Calculations on GaScS₃ [#36] (temperature: 900, carriers: electrons, doping: 19) with r2SCAN yield an electron mobility μ_e at 900 K along the second-highest-mobility axis (AMSET) of 2 cm² V⁻¹ s⁻¹, a relative contribution of polar optical phonons to electron scattering in the pure crystal at 900 K of 98 %, a 1/τ_POP (electrons, pure crystal, 900 K) of 384.3 per ps, an AMSET carrier mobility at an n-type doping level of 10¹⁹ cm⁻³ and T = 900 K of 4 cm² V⁻¹ s⁻¹, an electron conductivity σ_n at 900 K (10¹⁹ electrons/cm³, AMSET) of 6 S/cm and a maximum n-type power factor along the best axis at 900 K (AMSET) of 15.3 μW/(cm K²). With r2SCAN, we obtain for chalcopyrite AlCuS₂ (temperature: 900, carriers: electrons, doping: 19) an electron mobility μ_e at 900 K along the second-highest-mobility axis (AMSET) of 33 cm² V⁻¹ s⁻¹, a relative contribution of polar optical phonons to electron scattering in the pure crystal at 900 K of 94 %, a 1/τ_POP (electrons, pure crystal, 900 K) of 113.5 per ps, an AMSET carrier mobility at an n-type doping level of 10¹⁹ cm⁻³ and T = 900 K of 26 cm² V⁻¹ s⁻¹, an electron conductivity σ_n at 900 K (10¹⁹ electrons/cm³, AMSET) of 41 S/cm and a maximum n-type power factor along the best axis at 900 K (AMSET) of 28.6 μW/(cm K²).